Simulation summary

Task: estimate the r²SCAN result for Nb16Cl (space group P4/mmm, no. 123) (spin-paired calculation).
Answer: ρ 8.16 g/cc, energy of cohesion 6.07 eV/atom and electronic DOS g(E_F) 1.021 per eV per atom

Q: What does r²SCAN give for Er4Ni15BeIn4 (space group R3m) (no spin)?
A: The ρ is 10.04 g/cc and the electronic DOS g(E_F) is 0.668 per eV per atom.

Task: estimate the r²SCAN result for BaLu2ZnO5 (space group Pnma).
Answer: ρ 8.80 g/cc, formation energy ΔE_cp relative to the most competing phases 7 meV/atom and energy of cohesion 6.07 eV/atom

Q: What does r²SCAN+rVV10 give for AgAsF6 (space group R-3, no. 148)?
A: The ρ is 4.64 g/cc, the formation energy ΔE_cp relative to the most competing phases is -109 meV/atom and the energy of cohesion is 3.51 eV/atom.